compound & symmetry & theory & result & observed \\
\hline
TaMn₂B & Cmcm & GGA-PBEsol & density of states within about 0.4 eV of the Fermi energy 0.795 states/eV per atom & - \\
D023 TiAl₃ & I4/mmm & r²SCAN & calculated density 3.444 g/cm³; average nearest-neighbor distance ⟨dNN⟩ 2.741 Å; lattice parameter a 3.875 Å; lattice parameter c 16.54 Å; mean separation ⟨d⟩ between titanium and its 12 closest neighbors 2.804 Å & a = 5.435, c = 8.577 Å (tetragonal); TiAl3 (tetragonal, I4/mmm): density 3.37 g/cm³ \\